Within DFT-LDA, tetragonal Al<sub>2</sub>CuRuCo (P4mm) (+5.4% shear deformation between [001] and [100]) is found to have a density of states within about 0.2 eV of the Fermi energy of 0.707 states/eV per atom.
Within HSE06 hybrid DFT, orthorhombic Ga<sub>4</sub>InP<sub>4</sub>Sb (Imm2) ((001) in-plane biaxial strain of -1%) is found to have a maximum first-shell bond length around antimony of 2.715 Å and a strain perpendicular to the (001) plane of 0.803 %.
Within LAK, C7H8N4Te (P21) (-2% biaxial strain in the (010) plane) (remark: doubtful) is found to have a hole effective mass m<sub>h</sub>* harmonically averaged over directions of 5.492 mₑ.
Within DFT (PBEsol), monoclinic Cu<sub>2</sub>Ag<sub>2</sub>Co<sub>3</sub> (Cm) (under 15 GPa) is found to have a lattice parameter a of 10.89 Å, a unit-cell parameter b of 2.558 Å, a lattice parameter c of 6.202 Å, a volumetric mass density of 10.60 g cm⁻³, a mean distance to the closest neighbouring atom of 2.437 Å and a shortest center-to-vertex distance in the Cu coordination polyhedron of 2.389 Å.
tetragonal Ga<sub>2</sub>CdPtBa (I-4m2) (uniaxial strain ε = -2.25% along [110]) was studied in r2SCAN meta-GGA (remark: doubtful), where its lattice parameter c equals 11.03 Å.
Within r²SCAN+D3(BJ), tetragonal CH<sub>4</sub>N<sub>2</sub>Se (P4/nmm) (under 1 GPa) is found to have a m<sub>e</sub>* of 0.76 mₑ.
trigonal GaIn<sub>7</sub>Se<sub>5</sub>S<sub>3</sub> (P3m1) was studied in r²SCANh, where its theoretical band-gap energy equals 1.28 eV.
AlGaTe2 (Cm) was studied in HSE06+D3, where its theoretical lowest direct band-gap energy E<sub>dir</sub> equals 1.865 eV and its hole effective mass m<sub>h</sub>* harmonically averaged over directions equals 0.327 mₑ.